With DFT-PBEsol, we obtain for Mg2Ga2Al in P4/mbm (wavelength: 250, thickness: 10) a lowest principal plasma energy of 7.57 eV, a plasma frequency anisotropy ωp,mid/ωp,max along the principal axes of 0.95, a reflectance (250 nm) of 83 %, a plasmonic quality factor −ε1/ε2 at 250 nm of 3.10, a lightness in CIE L*a*b* colour space of 92 and an a* of -3.

Calculations on Hf2N4Ta in #139 with DFT-r2SCAN yield a lowest principal plasma energy of 3.66 eV, a solar absorptivity of a planar surface of 58 %, a plasmonic quality factor −ε1/ε2 at 633 nm of 0.00, a reflectance (633 nm) of 24 % and a daylight transmittance at a film thickness of 10 nm of 52 %.

With DFT-PBEsol, we obtain for Pd4SrY3 in #229 (wavelength: 633, thickness: 10) a lowest principal plasma energy of 5.67 eV, a plasma frequency anisotropy ωp,mid/ωp,max along the principal axes of 1, a reflectance (633 nm) of 57 %, a plasmonic quality factor −ε1/ε2 at 633 nm of 0.58, a lightness in CIE L*a*b* colour space of 74 and an a* of 5.

With r2SCAN+rVV10, we obtain for BCl2Hf2 in #166 (wavelength: 633, thickness: 10) a lowest principal plasma energy of 0.42 eV, a reflectance (633 nm) of 36 %, a plasmonic quality factor −ε1/ε2 at 633 nm of 0.00, a lightness in CIE L*a*b* colour space of 63, an a* of -2 and a b* (yellowness/blueness) of 21.

Calculations on BaCdPSb in #129 (wavelength: 633, thickness: 10) with DFT-PBEsol yield a lowest principal plasma energy of 0.47 eV, a reflectance (633 nm) of 33 %, a plasmonic quality factor −ε1/ε2 at 633 nm of 0.00, a lightness in CIE L*a*b* colour space of 66, an a* of -1 and a b* (yellowness/blueness) of -6.

Calculations on Cu2NaS2 in #58 with DFT-r2SCAN yield a lowest principal plasma energy of 1.15 eV, a solar absorptivity of a planar surface of 63 % and a plasma frequency anisotropy ωp,mid/ωp,max along the principal axes of 0.77.

Calculations on CaCdMg in #74 (wavelength: 300, thickness: 10) with DFT-PBEsol yield a lowest principal plasma energy of 5.17 eV, a reflectance (300 nm) of 49 %, a plasmonic quality factor −ε1/ε2 at 300 nm of 0.64, a lightness in CIE L*a*b* colour space of 90, an a* of -2 and a b* (yellowness/blueness) of 20.

With DFT-r2SCAN, we obtain for Ba5Ac2Nb16O40 in P2/m (wavelength: 555, thickness: 200) a lowest principal plasma energy of 0.74 eV, a plasma frequency anisotropy ωp,mid/ωp,max along the principal axes of 0.24, a reflectance (555 nm) of 14 %, a plasmonic quality factor −ε1/ε2 at 555 nm of 0.00, a lightness in CIE L*a*b* colour space of 44 and an a* of 7.

With DFT-r2SCAN, we obtain for KHfSe2 in R-3m (wavelength: 633, thickness: 10) a lowest principal plasma energy of 1.10 eV, a transparency bandwidth above the lowest plasmon energy of 0.31 eV, a reflectance (633 nm) of 12 %, a plasmonic quality factor −ε1/ε2 at 633 nm of 0.00, a lightness in CIE L*a*b* colour space of 48 and an a* of 2.

With r2SCAN+rVV10, we obtain for Ca4Hf5N8 in P-3m1 a lowest principal plasma energy of 1.25 eV, a solar absorptivity of a planar surface of 51 %, a plasmonic quality factor −ε1/ε2 at 633 nm of 0.33, a reflectance (633 nm) of 34 %, a daylight transmittance at a film thickness of 10 nm of 82 % and a 633 nm reflectivity contrast between light polarizations of 5 points.

With DFT-r2SCAN, we obtain for B3CMg2 in #25 a lowest principal plasma energy of 5.78 eV, a solar absorptivity of a planar surface of 37 %, a plasmonic quality factor −ε1/ε2 at 633 nm of 0.62, a reflectance (633 nm) of 53 %, a daylight transmittance at a film thickness of 10 nm of 62 % and a 633 nm reflectivity contrast between light polarizations of 47 points.

With DFT-PBEsol, we obtain for BaBe2SiP in I4mm (wavelength: 800, thickness: 10) a lowest principal plasma energy of 0.99 eV, a plasma frequency anisotropy ωp,mid/ωp,max along the principal axes of 1, a reflectance (800 nm) of 43 %, a plasmonic quality factor −ε1/ε2 at 800 nm of 0.00, a lightness in CIE L*a*b* colour space of 64 and an a* of 0.00.